We ran r2SCAN meta-GGA on Cd8O2SeS5 (space group Pm) and found that its electron effective mass m* is 0.13 mₑ. When Sc2Te3 (space group No. 167) is calculated with HSE06 hybrid DFT, the electron effective mass m* is 0.53 mₑ. We ran rVV10 on a 2D form of GeI2 (space group No. 166) (2-layer) and found that its electron effective mass m* is 0.22 mₑ. When SrY2F8 (space group No. 5) is calculated with TM, the electron effective mass m* is 0.81 mₑ. We ran HSE06 hybrid DFT on LuTaN2O (space group Fmmm) (remark: doubtful) and found that its electron effective mass m* is 0.37 mₑ. When a sheet of Ga6Se5S (space group Cm) (2 layers) is calculated with HSE06+D3(BJ) (remark: doubtful), the electron effective mass m* is 0.19 mₑ. We ran r2SCAN meta-GGA on RbAlSe2 (space group No. 40) and found that its electron effective mass m* is 0.32 mₑ. When TiSiC2 (space group P-4m2) is calculated with r2SCAN meta-GGA, the electron effective mass m* is 0.47 mₑ. We ran HSE06 hybrid DFT on a 2D form of ScTl5S4 (space group No. 12) (number of layers: 1) and found that its electron effective mass m* is 0.26 mₑ. We ran WC on a sheet of GeSe (space group R-3m) (2 layers) and found that its electron effective mass m* is 0.14 mₑ. We ran DFT (PBEsol) on RbNaCuP (space group No. 11) and found that its electron effective mass m* is 0.24 mₑ. We ran rVV10 on a 2D form of CaSb2F12 (space group No. 5) (number of layers: 1) and found that its electron effective mass m* is 1.02 mₑ.